Computed values

- low-density a-InGaZnO4 (ρ = 5.24 g/cm³), Zn atom (bonded to 4 O; 3.90 Å from the defect) at an O vacancy holding two H (charge 0; as two H on metals; the missing O was bonded to 2 In and 2 Zn; nearest metals Zn at 2.1 Å, In at 2.2 Å, Zn at 2.6 Å, In at 3.2 Å and Ga at 3.4 Å): r2SCAN (remark: such values missed their lab check; a learned potential made the glass; includes a lasting rearrangement of the glass) nuclear quadrupole coupling constant C_Q of ⁶⁷Zn -33.2 MHz, quadrupolar asymmetry 0.64